{"compound": "O substituting for N in a stack of amorphous ZrO2 sandwiched between TiN(001) electrodes, with 5.2 nm⁻² of excess O", "system": "in the electrode, 4.3 Å from interface 1, coordinated by 6 Ti, 8.6×10¹³ cm⁻²", "method": "r2SCAN", "remark": "one site in one model; only its sign was checked against measurements", "shift of the electron barrier (positive if the effective work function rises) [eV]": -0.01}
{"compound": "H_O in the TiN(001)/a-Al2O3/TiN(001) stack with 5.2 excess O per nm²", "system": "site coordinated to 2 Al and 1 Ti, 1.8 Å from the electrode's surface plane at interface 1, 8.6×10¹³ cm⁻²", "method": "PBEsol", "remark": "one site in one model; only its sign was checked against measurements", "shift of the electron barrier (positive if the effective work function rises) [eV]": -0.10}
{"compound": "Al on Pt's site in a stack of monoclinic HfO2(010) between Pt(111) electrodes", "system": "electrode surface layer at interface 1, local coordination 1×O + 9×Pt, areal concentration 9.4×10¹³ cm⁻²", "method": "LAK", "remark": "one site in one model; run without spin; only its sign was checked against measurements", "shift of the electron barrier (positive if the effective work function rises) [eV]": -0.02}
{"compound": "N_O in Mo(110)/m-HfO2(010)/Mo(110) (O excess of 5.6 nm⁻²)", "system": "site coordinated to 2 Hf and 1 Mo, 1.7 Å from the electrode's surface plane at interface 1, 9.4×10¹³ cm⁻²", "method": "HSE06", "remark": "one site in one model; only its sign was checked against measurements", "shift of the electron barrier (positive if the effective work function rises) [eV]": 0.05}
{"compound": "Ta vacancy in a stack of amorphous HfO2 between TaN(001) electrodes", "system": "electrode surface layer at interface 1, local coordination 5×N + 1×O, areal concentration 8.0×10¹³ cm⁻²", "method": "HSE06", "remark": "one site in one model; the oxide holds a little charge at the Fermi level; only its sign was checked against measurements", "shift of the electron barrier (positive if the effective work function rises) [eV]": 0.15}
{"compound": "substitutional Cl at the O site in orthorhombic Hf0.5Zr0.5O2 between TiN(111) electrodes with an excess of 5.6 O per nm²", "system": "site coordinated to 2 Hf and 3 Ti, 1.5 Å from the electrode's surface plane at interface 1, 6.3×10¹³ cm⁻²", "method": "LAK", "remark": "one site in one model; the oxide holds a little charge at the Fermi level; only its sign was checked against measurements", "shift of the electron barrier (positive if the effective work function rises) [eV]": -0.05}
{"compound": "interstitial O in a stack of amorphous HfO2 between W(110) electrodes with 6.2 more O per nm²", "system": "1.3 Å from the electrode's outer plane at interface 1, 8.8×10¹³ per cm²", "method": "PBEsol", "remark": "one site in one model; includes a wider rearrangement of the stack; only its sign was checked against measurements", "shift of the electron barrier (positive if the effective work function rises) [eV]": -0.04}
{"compound": "TiN(001)/m-HfO2(010)/TiN(001) stack with an interstitial O", "system": "in monoclinic HfO2, 4.1 Å from the outermost electrode plane at interface 1, 9.4×10¹³ cm⁻²", "method": "HSE06", "remark": "one site in one model; includes another atom's leaving its site; includes a wider rearrangement of the stack; only its sign was checked against measurements", "shift of the electron barrier (positive if the effective work function rises) [eV]": 0.71}
{"compound": "N vacancy in a TiN(001)–a-Ta2O5–TiN(001) sandwich containing 5.2 surplus O atoms per nm²", "system": "in the electrode, 4.3 Å from interface 1, coordinated by 6 Ti, 8.6×10¹³ cm⁻²", "method": "HSE06", "remark": "one site in one model; only its sign was checked against measurements", "shift of the electron barrier (positive if the effective work function rises) [eV]": 0.06}
{"compound": "O vacancy in a stack of orthorhombic Hf0.5Zr0.5O2 between W(001) electrodes", "system": "(1 Hf, 2 Zr)-coordinated site in the orthorhombic Hf0.5Zr0.5O2 film, 4.0 Å off the outer plane of electrode atoms at interface no. 2, 7.5×10¹³ defects per cm²", "method": "HSE06", "remark": "one site in one model; only its sign was checked against measurements", "shift of the electron barrier (positive if the effective work function rises) [eV]": -0.02}
{"compound": "O vacancy in amorphous Al2O3 stack with Ru(0001) electrodes", "system": "interface #2, 3.6 Å from the electrode's outermost atomic layer, in amorphous Al2O3, CN = 3 (Al), 10.5×10¹³/cm²", "method": "r2SCAN", "remark": "one site in one model; only its sign was checked against measurements", "shift of the electron barrier (positive if the effective work function rises) [eV]": 0.05}
{"compound": "Mo vacancy in a stack of amorphous Al2O3 between Mo(110) electrodes", "system": "in the electrode, 4.4 Å from interface 1, coordinated by 14 Mo, 8.9×10¹³ cm⁻²", "method": "LAK", "remark": "one site in one model; only its sign was checked against measurements", "shift of the electron barrier (positive if the effective work function rises) [eV]": 0.06}